First-principles data

## tetragonal AgAuBeGeO$_{4}$ [I$\bar{4}$, tetragonal]
LDA results
remark: doubtful: it includes the strain energy of another functional's geometry
formation energy: -1.34 eV/atom

## tetragonal MgO$_{4}$Te [I$\bar{4}$, tetragonal]
r2SCAN results
remark: doubtful: two programs disagree under PBEsol
formation energy: -1.58 eV/atom